First-principles data

## MoNbW5 (Fmm2), ε_biax = +2.25% in the (001) plane
r²SCAN results
longest distance from W to its first shell of neighbours: 3.249 Å
strain normal to the (001) plane: -1.885 %

## Ir3AgCu2Al2 (Pmmm)
MACE-MPA-0 (machine-learned potential) results
bulk modulus: 204 GPa

## ZrS2I2 (P-1), +1% biaxial strain in the (001) plane
ωB97X results
computed band gap: 6.79 eV

## FNb2O7Sb (Cmmm)
HSE results
lattice constant a: 6.422 Å
lattice constant b: 10.70 Å
lattice constant c: 3.801 Å
density: 5.577 g/cm³
mean distance to the nearest neighbour: 1.955 Å
shortest distance from F to its first shell of neighbours: 2.099 Å